First-principles data

When interstitial C in 4H-SiC (P63mc) (4H polytype, charge 0, spin 1, about Cs symmetry) is calculated with HSE06 hybrid DFT (remark: such values missed their lab check; not corrected for spin contamination; values under 150 MHz may be the supercell's), the DSS is 2273 MHz and the magnitude of the zero-field splitting parameter E (spin-spin contribution only) is 77 MHz.